Calculated properties

- ThO2 (I4/mmm), N substituting for O, under -2% of biaxial strain in the (001) plane, 1 in 16: r2SCAN+D3(BJ)-ATM energy of substitution 6.03 eV
- NbO (Pm-3m, no. 221), tantalum substituting for niobium, 1/12 substitution: PBE (remark: doubtful: it includes the strain energy of another functional's geometry) energy of substitution 0.11 eV